Calculated properties

rhombohedral Al2 Cu5 Ni1 (space group R-3m) was studied in PET-OMat-S (machine-learned potential), where its formation energy equals -0.20 eV atom⁻¹.
Within PBE, tetragonal Ba2AlTaO6 (barium aluminum tantalate) (space group P4/mmm) (under +5.4% shear between [100] and [001]) is found to have a strain-induced change in total energy of 14.20 meV/atom and a shear stress τ of 6.413 GPa.
cubic Ru1 Si2 (space group Fm-3m) was studied in PBE, where its atomic volume equals 15.2 Å³ per atom.
Within WC, trigonal Hg1 Se1 Te1 Zn1 (space group P3m1) is found to have an atomic volume of 29.0 Å³ per atom.
Within optB88-vdW, hexagonal Mo1 S1 Se1 (space group P6_3mc) is found to have a calculated direct band gap of 1.457 eV.
Within PBE, a sheet of SrBi2O4 (+0.75% biaxial strain in its plane) is found to have a conduction-band effective mass of 0.77 m0.
rhombohedral Al5 Bi1 Sb4 (space group R3m) was studied in LDA, where its conduction-band effective mass equals 0.32 m0.
Within PBEsol, Al5P4As (space group I-4) (remark: without LO-TO splitting) is found to have an ω_max(Γ) of 430 1/cm.
layered lithium cobalt oxide (space group R-3m) was studied in GW (G0W0@PBE), where its calculated energy gap equals 2.08 eV.
tetragonal Ba1 O6 Pb1 Sn2 (space group I-42m) (biaxially strained by +1.5% in the (001) plane) was studied in PBE, where its strain along the (001) plane normal equals -1.120 %.
Within MACE-MPA-0 (machine-learned potential), tetragonal Pd1 Ti2 Zn1 (space group P4/mmm) (biaxially strained by -1% in the (001) plane) is found to have an atomic volume of 15.7 Å³ per atom.
monoclinic Ge1 O8 Si2 Sn1 (space group Pm) (biaxially strained by +1% in the (010) plane) was studied in LDA, where its strain-induced change in total energy equals 2.466 meV/atom and its ⟨σ_∥⟩ (tension positive) equals 4.301 GPa.
tetragonal Ge2 La1 Pd2 (space group I4/mmm) was studied in LDA, where its electronic DOS in a window of about ±0.2 eV centered on the Fermi energy equals 0.576 states/eV per atom.
Within LAK, TaWMo4P6 (space group Pmm2) (+1.6% biaxial strain in the (010) plane) is found to have a calculated energy gap of 0.00 eV.
Within vdW-DF-cx, rhombohedral S1 Te1 Zn2 (space group R3m) (remark: without LO-TO splitting) is found to have an ω_max(Γ) of 294 1/cm.
Within PBE, Pb2ZrSnO6 (space group P4mm) is found to have a conduction-band effective mass of 0.42 m0.